Relaxed structures from a DFT study of SiH3SiHSiH3 adsorbed on Si-terminated PtSi(011) (axes b < a < c) precovered with 5.1 F per nm²

They can include metastable forms and reference structures, such as a clean host or a free molecule. Learned potentials proposed many of the starting structures, and made any amorphous part.

A slab (F8H7Pt48Si51), relaxed in rev-vdW-DF2 with the first 48 atoms held:
114
Lattice="13.2958 0 0 -5.9615 11.8844 0 0 0 25" pbc="T T F"
Si 6.135 1.099 6
Si 12.101 1.52 6
Si 1.321 4.07 6
Si 7.286 4.491 6
Si -3.494 7.041 6
Si 2.472 7.462 6
Si 4.988 10.012 6
Si -2.342 10.433 6
Pt 3.877 0.831 6.859
Pt 8.06 2.352 6.859
Pt -0.938 3.802 6.859
Pt 3.245 5.323 6.859
Pt 7.544 6.773 6.859
Pt -1.569 8.294 6.859
Pt 2.729 9.744 6.859
Pt 6.912 11.265 6.859
Pt 10.164 0.376 7.21
Pt 1.167 1.826 7.21
Pt 5.35 3.347 7.21
Pt 9.648 4.797 7.21
Pt 0.535 6.318 7.21
Pt 4.834 7.768 7.21
Pt -4.279 9.289 7.21
Pt 0.019 10.739 7.21
Si 7.906 0.108 8.069
Si 10.422 2.658 8.069
Si 3.091 3.079 8.069
Si 5.607 5.629 8.069
Si -1.723 6.051 8.069
Si 0.793 8.601 8.069
Si 6.758 9.022 8.069
Si -4.021 11.572 8.069
Si 4.608 0.151 9.099
Si 7.124 2.701 9.099
Si -0.206 3.122 9.099
Si 2.31 5.672 9.099
Si 8.275 6.093 9.099
Si -2.505 8.643 9.099
Si 3.461 9.065 9.099
Si 5.977 11.615 9.099
Pt 0.567 0.984 9.958
Pt 4.866 2.433 9.958
Pt 9.049 3.955 9.958
Pt 0.051 5.405 9.958
Pt 4.234 6.926 9.958
Pt 8.533 8.376 9.958
Pt -0.58 9.897 9.958
Pt 3.719 11.347 9.958
Pt 6.942 0.481 10.288
Pt 11.15 1.96 10.263
Pt 2.128 3.432 10.261
Pt 6.37 4.919 10.267
Pt -2.692 6.413 10.265
Pt 1.546 7.891 10.256
Pt 5.798 9.379 10.264
Pt -3.266 10.866 10.267
Si 2.868 1.285 11.084
Si -1.969 4.264 11.063
Si 4.127 4.612 11.063
Si 6.528 7.231 11.075
Si -0.696 7.586 11.068
Si 1.713 10.21 11.053
Si 7.791 10.558 11.074
Si 8.903 1.669 11.198
Si -0.45 1.186 12.275
Si 5.578 1.613 12.315
Si 8.038 4.136 12.326
Si 0.707 4.588 12.274
Si 3.223 7.153 12.27
Si 9.194 7.555 12.292
Si -1.599 10.115 12.288
Si 4.393 10.545 12.268
Pt 10.506 0.971 13.044
Pt 1.542 2.378 13.043
Pt 10.027 5.344 13.049
Pt 0.875 6.894 13.046
Pt 5.221 8.337 13.04
Pt -1.228 3.373 13.136
Pt 5.685 3.925 13.052
Pt 3.006 4.866 13.138
Pt 2.431 9.319 13.127
Pt -3.932 9.865 13.071
Pt 0.41 11.289 13.061
Pt 3.591 0.419 13.186
Pt 7.241 6.351 13.17
Pt -1.797 7.825 13.161
Pt 6.696 10.794 13.167
Pt 7.833 1.929 13.54
Si 1.308 0.138 14.098
Si 3.761 2.735 14.068
Si -1.02 5.674 14.083
Si 4.947 6.116 14.063
Si 7.462 8.649 14.103
Si 0.17 9.037 14.076
Si 2.71 11.592 14.092
Si 9.858 3.143 14.195
F 4.631 6.314 15.624
F 3.042 11.186 15.611
F 1.066 0.29 15.677
F 3.909 2.683 15.67
F -0.779 5.503 15.658
F 7.681 8.474 15.683
F -0.07 9.132 15.659
H 4.585 0.075 15.824
F 9.979 3.421 15.777
Si 7.249 1.989 15.98
H 7.577 5.199 15.967
H 8.476 1.487 16.676
Si 5.609 0.512 16.832
Si 7.015 4.154 16.885
H 5.588 4.471 17.163
H 0.357 11.184 17.334
H 4.912 1.184 17.97
H 7.785 4.164 18.165

A slab (F8H7Pt48Si51), relaxed in rev-vdW-DF2 with the first 48 atoms held:
114
Lattice="13.2958 0 0 -5.9615 11.8844 0 0 0 25" pbc="T T F"
Si 6.135 1.099 6
Si 12.101 1.52 6
Si 1.321 4.07 6
Si 7.286 4.491 6
Si -3.494 7.041 6
Si 2.472 7.462 6
Si 4.988 10.012 6
Si -2.342 10.433 6
Pt 3.877 0.831 6.859
Pt 8.06 2.352 6.859
Pt -0.938 3.802 6.859
Pt 3.245 5.323 6.859
Pt 7.544 6.773 6.859
Pt -1.569 8.294 6.859
Pt 2.729 9.744 6.859
Pt 6.912 11.265 6.859
Pt 10.164 0.376 7.21
Pt 1.167 1.826 7.21
Pt 5.35 3.347 7.21
Pt 9.648 4.797 7.21
Pt 0.535 6.318 7.21
Pt 4.834 7.768 7.21
Pt -4.279 9.289 7.21
Pt 0.019 10.739 7.21
Si 7.906 0.108 8.069
Si 10.422 2.658 8.069
Si 3.091 3.079 8.069
Si 5.607 5.629 8.069
Si -1.723 6.051 8.069
Si 0.793 8.601 8.069
Si 6.758 9.022 8.069
Si -4.021 11.572 8.069
Si 4.608 0.151 9.099
Si 7.124 2.701 9.099
Si -0.206 3.122 9.099
Si 2.31 5.672 9.099
Si 8.275 6.093 9.099
Si -2.505 8.643 9.099
Si 3.461 9.065 9.099
Si 5.977 11.615 9.099
Pt 0.567 0.984 9.958
Pt 4.866 2.433 9.958
Pt 9.049 3.955 9.958
Pt 0.051 5.405 9.958
Pt 4.234 6.926 9.958
Pt 8.533 8.376 9.958
Pt -0.58 9.897 9.958
Pt 3.719 11.347 9.958
Pt -2.698 6.404 10.249
Pt 5.788 9.372 10.248
Pt 6.937 0.476 10.273
Pt 11.173 1.956 10.264
Pt 2.134 3.431 10.277
Pt 6.369 4.927 10.273
Pt 1.527 7.903 10.27
Pt -3.266 10.847 10.376
Si 7.768 10.567 11.04
Si 2.857 1.29 11.095
Si 8.929 1.653 11.079
Si -1.951 4.267 11.06
Si 4.131 4.612 11.078
Si 6.539 7.233 11.079
Si -0.73 7.594 11.136
Si 1.704 10.213 11.059
Si -0.445 1.213 12.269
Si 5.539 1.63 12.299
Si 8.041 4.204 12.301
Si 0.747 4.573 12.257
Si 3.234 7.118 12.255
Si 9.227 7.579 12.305
Si -1.564 10.143 12.299
Si 4.379 10.575 12.254
Pt 10.067 5.377 13.03
Pt 0.932 6.875 13.043
Pt 5.189 8.336 12.997
Pt 10.502 0.987 13.066
Pt 1.553 2.382 13.073
Pt 5.705 3.938 13.088
Pt 2.486 9.323 13.118
Pt 6.665 10.811 13.104
Pt 0.435 11.313 13.066
Pt 3.582 0.424 13.195
Pt 7.842 1.92 13.184
Pt -1.225 3.384 13.155
Pt 3.041 4.85 13.179
Pt 7.257 6.388 13.195
Pt -1.676 7.867 13.373
Pt -3.886 9.845 13.36
Si 1.248 0.168 14.095
Si 3.803 2.721 14.12
Si 9.803 3.138 14.098
Si -0.923 5.62 14.074
Si 4.985 6.108 14.099
Si 7.33 8.69 14.126
Si 0.335 9.072 14.119
Si 2.673 11.641 14.096
H -1.916 7.91 15.147
Si -3.065 9.03 15.488
F 0.945 0.343 15.666
F 4.035 2.541 15.7
F 9.566 3.32 15.677
F -0.753 5.475 15.667
F 4.723 6.28 15.674
F 7.139 8.669 15.734
F 0.291 9.176 15.729
F 2.903 11.44 15.672
H -1.151 11.56 16.097
H 8.574 6.311 16.202
Si 9.325 7.377 16.926
Si -2.031 10.641 16.871
H -3.173 11.406 17.45
H -2.733 6.793 17.529
H 8.502 8.014 17.989
H -1.292 9.939 17.958

A slab (F8H7Pt48Si51), relaxed in rev-vdW-DF2 with the first 48 atoms held:
114
Lattice="13.2958 0 0 -5.9615 11.8844 0 0 0 25" pbc="T T F"
Si 6.135 1.099 6
Si 12.101 1.52 6
Si 1.321 4.07 6
Si 7.286 4.491 6
Si -3.494 7.041 6
Si 2.472 7.462 6
Si 4.988 10.012 6
Si -2.342 10.433 6
Pt 3.877 0.831 6.859
Pt 8.06 2.352 6.859
Pt -0.938 3.802 6.859
Pt 3.245 5.323 6.859
Pt 7.544 6.773 6.859
Pt -1.569 8.294 6.859
Pt 2.729 9.744 6.859
Pt 6.912 11.265 6.859
Pt 10.164 0.376 7.21
Pt 1.167 1.826 7.21
Pt 5.35 3.347 7.21
Pt 9.648 4.797 7.21
Pt 0.535 6.318 7.21
Pt 4.834 7.768 7.21
Pt -4.279 9.289 7.21
Pt 0.019 10.739 7.21
Si 7.906 0.108 8.069
Si 10.422 2.658 8.069
Si 3.091 3.079 8.069
Si 5.607 5.629 8.069
Si -1.723 6.051 8.069
Si 0.793 8.601 8.069
Si 6.758 9.022 8.069
Si -4.021 11.572 8.069
Si 4.608 0.151 9.099
Si 7.124 2.701 9.099
Si -0.206 3.122 9.099
Si 2.31 5.672 9.099
Si 8.275 6.093 9.099
Si -2.505 8.643 9.099
Si 3.461 9.065 9.099
Si 5.977 11.615 9.099
Pt 0.567 0.984 9.958
Pt 4.866 2.433 9.958
Pt 9.049 3.955 9.958
Pt 0.051 5.405 9.958
Pt 4.234 6.926 9.958
Pt 8.533 8.376 9.958
Pt -0.58 9.897 9.958
Pt 3.719 11.347 9.958
Pt 6.939 0.481 10.277
Pt 11.15 1.963 10.274
Pt 2.138 3.418 10.267
Pt 6.372 4.923 10.266
Pt -2.694 6.413 10.26
Pt 1.545 7.891 10.251
Pt 5.796 9.382 10.267
Pt -3.268 10.862 10.261
Si 1.719 10.209 11.043
Si 2.885 1.262 11.143
Si -1.97 4.268 11.067
Si 4.127 4.613 11.055
Si 6.523 7.238 11.071
Si -0.702 7.592 11.061
Si 7.787 10.566 11.073
Si 8.903 1.668 11.19
Si -0.474 1.204 12.267
Si 5.575 1.631 12.307
Si 8.033 4.153 12.318
Si 0.685 4.591 12.263
Si 3.231 7.171 12.264
Si 9.184 7.576 12.287
Si -1.627 10.141 12.289
Si 4.389 10.555 12.271
Pt 1.522 2.394 13.039
Pt 5.673 3.95 13.043
Pt 10.018 5.362 13.04
Pt 0.87 6.901 13.027
Pt 0.405 11.286 13.01
Pt 10.495 0.974 13.073
Pt 2.981 4.905 13.114
Pt -1.812 7.835 13.146
Pt 5.215 8.345 13.062
Pt 2.434 9.325 13.127
Pt -3.941 9.899 13.058
Pt -1.25 3.387 13.155
Pt 7.242 6.367 13.164
Pt 6.683 10.807 13.168
Pt 3.607 0.487 13.329
Pt 7.824 1.927 13.515
Si 0.164 9.031 14.044
Si 1.265 0.165 14.094
Si 3.718 2.835 14.086
Si -1.028 5.693 14.079
Si 4.963 6.12 14.081
Si 7.459 8.663 14.104
Si 2.684 11.597 14.084
Si 9.824 3.172 14.188
H 4.242 0.271 15.231
F -0.055 9.053 15.634
F 2.9 11.243 15.642
F 1.038 0.298 15.678
F 3.774 2.887 15.695
F -0.79 5.537 15.657
F 4.693 6.224 15.659
F 7.698 8.495 15.682
F 9.841 3.517 15.764
Si 6.995 2.075 15.854
H 6.49 3.468 16.082
Si 5.27 0.557 16.394
H -0.095 11.109 16.672
H 9.86 1.252 17.261
H 4.438 0.986 17.556
Si 8.482 1.641 17.66
H 7.884 0.536 18.472
H 8.52 2.88 18.49

A slab (F8H7Pt48Si51), relaxed in rev-vdW-DF2 with the first 48 atoms held:
114
Lattice="13.2958 0 0 -5.9615 11.8844 0 0 0 25" pbc="T T F"
Si 6.135 1.099 6
Si 12.101 1.52 6
Si 1.321 4.07 6
Si 7.286 4.491 6
Si -3.494 7.041 6
Si 2.472 7.462 6
Si 4.988 10.012 6
Si -2.342 10.433 6
Pt 3.877 0.831 6.859
Pt 8.06 2.352 6.859
Pt -0.938 3.802 6.859
Pt 3.245 5.323 6.859
Pt 7.544 6.773 6.859
Pt -1.569 8.294 6.859
Pt 2.729 9.744 6.859
Pt 6.912 11.265 6.859
Pt 10.164 0.376 7.21
Pt 1.167 1.826 7.21
Pt 5.35 3.347 7.21
Pt 9.648 4.797 7.21
Pt 0.535 6.318 7.21
Pt 4.834 7.768 7.21
Pt -4.279 9.289 7.21
Pt 0.019 10.739 7.21
Si 7.906 0.108 8.069
Si 10.422 2.658 8.069
Si 3.091 3.079 8.069
Si 5.607 5.629 8.069
Si -1.723 6.051 8.069
Si 0.793 8.601 8.069
Si 6.758 9.022 8.069
Si -4.021 11.572 8.069
Si 4.608 0.151 9.099
Si 7.124 2.701 9.099
Si -0.206 3.122 9.099
Si 2.31 5.672 9.099
Si 8.275 6.093 9.099
Si -2.505 8.643 9.099
Si 3.461 9.065 9.099
Si 5.977 11.615 9.099
Pt 0.567 0.984 9.958
Pt 4.866 2.433 9.958
Pt 9.049 3.955 9.958
Pt 0.051 5.405 9.958
Pt 4.234 6.926 9.958
Pt 8.533 8.376 9.958
Pt -0.58 9.897 9.958
Pt 3.719 11.347 9.958
Pt 6.954 0.45 10.254
Pt 11.18 1.955 10.271
Pt 2.123 3.442 10.274
Pt 6.356 4.927 10.252
Pt -2.693 6.404 10.26
Pt 1.557 7.903 10.288
Pt 5.78 9.383 10.271
Pt -3.274 10.873 10.266
Si 2.848 1.3 11.074
Si 8.936 1.637 11.066
Si -1.961 4.264 11.078
Si 4.108 4.628 11.083
Si 6.509 7.242 11.062
Si -0.696 7.592 11.055
Si 7.775 10.562 11.078
Si 1.74 10.192 11.178
Si -0.467 1.207 12.296
Si 5.498 1.616 12.27
Si 8.038 4.173 12.277
Si 0.707 4.594 12.294
Si 3.185 7.179 12.314
Si 9.193 7.569 12.272
Si -1.611 10.139 12.26
Si 4.338 10.521 12.325
Pt 5.682 3.925 13.014
Pt -3.949 9.885 13.047
Pt 0.391 11.322 13.013
Pt 10.481 0.956 13.064
Pt 7.809 1.899 13.139
Pt 1.522 2.391 13.081
Pt 10.021 5.358 13.061
Pt 7.242 6.348 13.126
Pt 0.858 6.911 13.069
Pt -1.81 7.833 13.132
Pt 5.19 8.311 13.072
Pt 3.547 0.424 13.165
Pt -1.249 3.392 13.175
Pt 3.008 4.877 13.189
Pt 6.668 10.802 13.173
Pt 2.438 9.361 13.509
Si 1.291 0.146 14.107
Si 3.78 2.72 14.097
Si 9.773 3.115 14.091
Si -1.039 5.694 14.098
Si 5.007 6.039 14.103
Si 7.482 8.64 14.061
Si 0.087 9.123 14.065
Si 2.611 11.697 14.186
F 7.77 8.44 15.627
F -0.448 9.339 15.569
F 1.033 0.262 15.686
F 4.057 2.554 15.668
F 9.503 3.25 15.665
F -0.809 5.55 15.679
F 5.061 5.989 15.707
H 3.091 7.19 15.8
H 5.533 10.578 15.819
F 2.745 11.845 15.786
Si 2.896 8.671 15.862
Si 4.794 9.727 16.812
H 5.719 8.691 17.357
H 0.3 7.88 17.664
Si 1.405 8.879 17.68
H 0.888 10.263 17.861
H 4.322 10.605 17.922
H 2.315 8.555 18.827

A slab (F8Pt48Si48), relaxed in rev-vdW-DF2 with the first 48 atoms held:
104
Lattice="13.2958 0 0 -5.9615 11.8844 0 0 0 25" pbc="T T F"
Si 6.135 1.099 6
Si 12.101 1.52 6
Si 1.321 4.07 6
Si 7.286 4.491 6
Si -3.494 7.041 6
Si 2.472 7.462 6
Si 4.988 10.012 6
Si -2.342 10.433 6
Pt 3.877 0.831 6.859
Pt 8.06 2.352 6.859
Pt -0.938 3.802 6.859
Pt 3.245 5.323 6.859
Pt 7.544 6.773 6.859
Pt -1.569 8.294 6.859
Pt 2.729 9.744 6.859
Pt 6.912 11.265 6.859
Pt 10.164 0.376 7.21
Pt 1.167 1.826 7.21
Pt 5.35 3.347 7.21
Pt 9.648 4.797 7.21
Pt 0.535 6.318 7.21
Pt 4.834 7.768 7.21
Pt -4.279 9.289 7.21
Pt 0.019 10.739 7.21
Si 7.906 0.108 8.069
Si 10.422 2.658 8.069
Si 3.091 3.079 8.069
Si 5.607 5.629 8.069
Si -1.723 6.051 8.069
Si 0.793 8.601 8.069
Si 6.758 9.022 8.069
Si -4.021 11.572 8.069
Si 4.608 0.151 9.099
Si 7.124 2.701 9.099
Si -0.206 3.122 9.099
Si 2.31 5.672 9.099
Si 8.275 6.093 9.099
Si -2.505 8.643 9.099
Si 3.461 9.065 9.099
Si 5.977 11.615 9.099
Pt 0.567 0.984 9.958
Pt 4.866 2.433 9.958
Pt 9.049 3.955 9.958
Pt 0.051 5.405 9.958
Pt 4.234 6.926 9.958
Pt 8.533 8.376 9.958
Pt -0.58 9.897 9.958
Pt 3.719 11.347 9.958
Pt 6.938 0.468 10.27
Pt 11.177 1.955 10.27
Pt 2.124 3.439 10.27
Pt 6.362 4.926 10.27
Pt -2.69 6.41 10.27
Pt 1.548 7.897 10.27
Pt 5.791 9.381 10.27
Pt -3.267 10.868 10.27
Si 2.852 1.295 11.079
Si 8.934 1.643 11.079
Si -1.962 4.266 11.078
Si 4.12 4.615 11.079
Si 6.519 7.237 11.079
Si -0.694 7.586 11.079
Si 1.704 10.208 11.079
Si 7.787 10.557 11.079
Si -0.455 1.205 12.29
Si 5.522 1.619 12.29
Si 8.026 4.176 12.29
Si 0.707 4.59 12.29
Si 3.212 7.147 12.29
Si 9.189 7.561 12.29
Si -1.602 10.118 12.29
Si 4.375 10.532 12.29
Pt 10.496 0.956 13.072
Pt 1.537 2.382 13.071
Pt 5.681 3.927 13.072
Pt 10.018 5.353 13.071
Pt 0.867 6.898 13.072
Pt 5.204 8.324 13.072
Pt -3.948 9.869 13.071
Pt 0.389 11.295 13.072
Pt 3.568 0.416 13.168
Pt 7.827 1.89 13.168
Pt -1.246 3.387 13.168
Pt 3.013 4.861 13.168
Pt 7.235 6.358 13.168
Pt -1.802 7.833 13.168
Pt 2.421 9.329 13.168
Pt 6.68 10.804 13.168
Si 1.301 0.143 14.105
Si 3.785 2.713 14.105
Si 9.782 3.114 14.105
Si -1.029 5.684 14.105
Si 4.968 6.085 14.105
Si 7.452 8.655 14.106
Si 0.154 9.057 14.106
Si 2.638 11.626 14.106
F 1.044 0.277 15.682
F 4.019 2.544 15.682
F 9.528 3.248 15.682
F -0.795 5.514 15.682
F 4.711 6.219 15.682
F 7.687 8.486 15.682
F -0.103 9.19 15.682
F 2.874 11.456 15.682
